Simulation summary

r2SCAN predicts that a Sb₃AsTe₆(1 0 2̄) slab in P2₁/m, monoclinic has a work function of 4.60 eV.

r2SCAN predicts that an YScAl(1 1 0) slab in Cmcm, orthorhombic has a work function of 3.60 eV.

r2SCAN gives the (312) surface of Hf3Zr2Ge3 in Cmcm a work function of 3.77 eV.

r2SCAN gives the (201) surface of Hf2ZrSi2 in P4/mbm a work function of 4.06 eV.

r2SCAN predicts that an antiperovskite La₃AlN(2 1 0) slab in Pm3̄m, cubic has a work function of 2.62 eV.

r2SCAN predicts that a Pd₂In(0 0 1) slab in Pnma, orthorhombic has a work function of 4.40 eV.

r2SCAN gives the (210) surface of Mg2Au in Pnma a work function of 3.96 eV.

r2SCAN predicts that the (112) surface of GdPtZn2 in Cmcm has a work function of 3.76 eV.